Simulation summary

## hexagonal Bi2 Ge1 Hf3 Zr3 [P-6], 1/1 superlattice
PET-MAD-S 1.6 (machine-learned potential) results
elastic constant C44: 57.74 GPa
highest zone-centre vibration of the computed cell: 232.0 cm⁻¹
Poisson's ratio (Hill average): 0.329
longitudinal speed of sound in a polycrystal: 3.813 km/s
transverse speed of sound in a polycrystal: 1.927 km/s
elastic Debye temperature: 227.5 K

## orthorhombic InSe (indium monoselenide) [Pnnm]
HSE06 results
calculated band gap: 1.61 eV
experiment: InSe (hexagonal): band gap = 1.32 eV (30 K)